## five-coordinate site of α-AlF3(01-12), ligand transfer F* + In(CH3)3 → CH3* + InF(CH3)2, which hands CH3 to a top Al atom (originally bonded to 5 F), cell area 1.92 nm²
r2SCAN+rVV10 results
carbon-aluminum distance in the transition-state geometry, for the bond that forms: 1.98 Å
indium-fluorine distance in the transition-state geometry, for the bond that forms: 2.59 Å
r(In-C) at the TS, bond broken: 2.83 Å
lower-bound estimate of the imaginary harmonic frequency at the transition state: 24 cm⁻¹